Computed values

HSE run on C3OV4 in Cmmm, no. 65 finished: calculated band gap = 0.00 eV
PET-OMat-S (machine-learned potential) run on Ca2O3V in Immm, no. 71 finished: shear modulus (Hill average) = 80.41 GPa, Young's modulus (Hill average) = 195.7 GPa, Poisson's ratio (Hill average) = 0.216, longitudinal speed of sound in a polycrystal = 7.595 km/s, transverse speed of sound in a polycrystal = 4.568 km/s, elastic Debye temperature = 642.0 K
AM05+U run on CrF6Sb in R-3, no. 148, [1-100], [0001] shear strain component = +3% finished: net magnetic moment = 0.38 μB/atom
HSE run on ordered Cd0.25Zn0.75Se0.75Te0.25 in Pmm2, no. 25, under uniaxial strain of +2.4% in the [010] direction finished: lattice constant a = 4.184 Å, lattice constant b = 4.285 Å, lattice constant c = 11.70 Å, density = 5.328 g/cm³, mean distance to the nearest neighbour = 2.538 Å, shortest distance from Cd to its first shell of neighbours = 2.646 Å
r²SCAN run on Al6AsP5 in C222, no. 21, under uniaxial strain of +1.6% in the [010] direction (remark: without LO-TO splitting) finished: highest zone-center phonon frequency = 455 cm-1
HSE run on ordered Cd0.8Zn0.2S0.2Te0.8 in R3m, no. 160, biaxially strained by -1.5% in the (11-20) plane (remark: without LO-TO splitting) finished: highest zone-center phonon frequency = 277 cm-1
GGA-PBEsol run on Ag2PdSc3 in P4/mmm, no. 123 finished: resistivity times mean free path, ρλ (in the basal plane) = 9.071 10⁻¹⁶ Ω m², resistivity times mean free path, ρλ (along c) = 11.19 10⁻¹⁶ Ω m², Poisson's ratio (Hill average) = 0.354, longitudinal speed of sound in a polycrystal = 4.630 km/s, transverse speed of sound in a polycrystal = 2.199 km/s, elastic Debye temperature = 277.5 K
DFT-LDA run on ordered TiS1.25Te0.75 in P3m1, no. 156, under uniaxial strain of +1.2% in the [11-20] direction finished: density of states within about 0.4 eV of the Fermi level = 0.543 states/eV per atom, energy relative to the unstrained cell = 0.945 meV/atom, uniaxial stress, positive in tension = 1.123 GPa
DFT-LDA run on GaNiY2 in P4/mmm, no. 123 (remark: without LO-TO splitting) finished: highest zone-center phonon frequency = 180 cm-1
PET-MAD-S 1.6 (machine-learned potential) run on ordered GeS0.25Se0.5Te0.25 in R3m, no. 160 finished: lowest optical phonon at the zone centre (negative if imaginary) = 43.98 cm⁻¹
PBEsol+D3(BJ) run on ordered In0.75Al0.25As0.5P0.5 in Cmm2, no. 35 finished: formation energy = -0.20 eV/atom
GW (G₀W₀@r2SCAN) run on AlN2Y in P3m1, no. 156, uniaxially strained by +3% along [1-100], zero transverse strain finished: calculated smallest direct gap = 3.296 eV
rev-vdW-DF2 run on PtSr4 in P2/m, no. 10 finished: density of states within about 0.2 eV of the Fermi level = 0.611 states/eV per atom
rVV10 run on SrGe2I6 in C2/m finished: lowest optical phonon at the zone centre (negative if imaginary) = 24.70 cm⁻¹
r²SCAN run on Ta2NbTiN4 in Pmm2, on the lattice of Ta2NbVN4 finished: mean distance to the nearest neighbour = 2.185 Å, mean distance from the Ti site to its 6 nearest neighbours = 2.183 Å
optB86b-vdW run on MoTe4V in P-6m2, no. 187 finished: net magnetic moment = 0.15 μB/atom
PET-OMAD-S (machine-learned potential) run on AlAs5Ga2Tl2 in I-4m2, no. 119 finished: elastic constant C44 = 34.32 GPa, Poisson's ratio (Hill average) = 0.301, longitudinal speed of sound in a polycrystal = 3.829 km/s, transverse speed of sound in a polycrystal = 2.041 km/s, elastic Debye temperature = 230.5 K
r2SCAN+SOC run on SnPb2O4 in P1, +3% biaxial strain in the (001) plane finished: calculated smallest direct gap = 2.213 eV
optPBE-vdW run on AsBaO6Rh in P312, no. 149, lattice parameters set to BaRhSbO6 values finished: calculated band gap = 0.00 eV
r²SCAN run on Ba2O4Ta in I4/mmm, no. 139, under 2 GPa finished: lowest optical phonon at the zone centre (negative if imaginary) = 96.02 cm⁻¹
r²SCAN run on ordered AlP0.4As0.6 in R3m, no. 160 finished: lowest optical phonon at the zone centre (negative if imaginary) = 58.25 cm⁻¹, mean lattice thermal conductivity at 300 K = 54.55 W/(m K), lattice thermal conductivity across the c axis at 300 K = 63.07 W/(m K), lattice thermal conductivity along the c axis at 300 K = 37.51 W/(m K), mean lattice thermal conductivity at 300 K with a single isotope of each element = 54.55 W/(m K)
r2SCAN0 run on BeTe2Zn in R3m, no. 160, biaxially strained by -1.2% in the (0001) plane finished: calculated band gap = 3.36 eV
GAM run on BaO2 in Cmcm, -3.6% uniaxial strain along [010] finished: energy relative to the unstrained cell = 0.792 meV/atom, uniaxial stress, positive in tension = -0.188 GPa
PET-OMat-S (machine-learned potential) run on AuSbSr2 in Amm2, no. 38 finished: bulk modulus = 35 GPa